At the r2SCAN level, the neutral v_Pt defect in Pt₃Ga₇ (Im-3m, #229) (Pt-rich) shows a ΔE_f of 2.65 eV. At the HSE06 level, In on Hf's site next to Sn on Hf's site in monoclinic HfO2 (P21/c) (remark: the host may rearrange around In_Hf–Sn_Hf(+1); the host may rearrange around In_Hf(+1)) shows a binding energy E_b (energy cost of separating the pair) for In_Hf⁺ + Sn_Hf⁰ → (In_Hf-Sn_Hf)⁺ of 0.03 eV. According to HSE06, the v_Sc defect in ScInS₃ (Cmc2₁, #36) has a transition level (+/-) above E_v of 0.83 eV, a transition level (+/-) below E_c of 1.84 eV, a transition level (-/3-) above E_v of 1.36 eV and a transition level (-/3-) below E_c of 1.31 eV. At the r2SCAN with HSE06 band edges level, the v_Zn defect in Zn₄O(AsO₄)₂ (P2₁/c, #14) (atomic position 4e: 0.29, 0.74, 0.96) shows a zero-phonon transition energy for electron capture by the q = -1 defect of 2.15 eV, a reorganisation energy λ for electron capture by a centre of charge -1 of 0.64 eV, an average phonon energy for electron capture in charge state -1 of 60 meV, a HR factor S, lower limit (e⁻ capture, charge state -1) of 10.7, a classical activation energy for non-radiative electron capture by a centre of charge -1 of 0.89 eV and an emission peak energy for radiative electron capture in charge state -1 of 1.51 eV. According to r2SCAN, the (101) surface of SrAg2Si2 (I4/mmm) (ending in half a plane of Sr over Ag) has an electron work function of 2.43 eV. According to DD-RSH-CAM, the v_O defect in Mg₃ZnO₄ (Cm, #8) (site 2a: 0.3 0 0.3) (remark: further charges may be stable) has a double donor level (2+/+) above E_v of 3.69 eV, a double donor level (2+/+) below E_c of 2.71 eV, a donor level (+/0) above E_v of 4.00 eV and a donor level (+/0) below E_c of 2.40 eV. At the r2SCAN level, Be migration by the interstitial mechanism in WSe2 (P63/mmc) (bulk 2H, charge +2) shows a migration energy for two-dimensional diffusion in the (0 0 1) plane of 0.79 eV and a 3D migration energy E_m (upper bound) of 2.74 eV. At the r2SCAN with HSE06 band edges level, the v_Hf defect in Ba₂HfTiO₆ (P4mm, #99) (in the growth regime where the defect forms most readily) (remark: further charges may be stable) shows an E_f(q = +2, E_F = E_VBM) of 4.28 eV, an E_f(q = +1, E_F = E_VBM) of 4.66 eV, an E_f(q = 0, E_F = E_VBM) of 5.65 eV, an E_f(q = -1, E_F = E_VBM) of 6.96 eV, an E_f(q = -2, E_F = E_VBM) of 8.66 eV and an E_f(q = -4, E_F = E_VBM) of 10.15 eV. At the r2SCAN with HSE06 band edges level, N on Se's site in ThOSe (P4/nmm) shows a no. of unpaired electrons for defect charge +1 of 0.00, a no. of unpaired electrons for defect charge 0 of 1 and a no. of unpaired electrons for defect charge -1 of 0.00. At the r2SCAN level, bilayer calcium ruthenate(010) surface (P2/c, #13) (2 O termination above 2 O and 2 Ca) shows an electron work function of 4.21 eV. According to r2SCAN, a self-localized electron in germanium (remark: no self-trapped carrier was found) has an energy gain of the trapped state over the delocalized state of 0.00 eV. According to r2SCAN+rVV10, barium tritelluride (P-42₁m, #113) has a heat of formation of -1.08 eV atom⁻¹.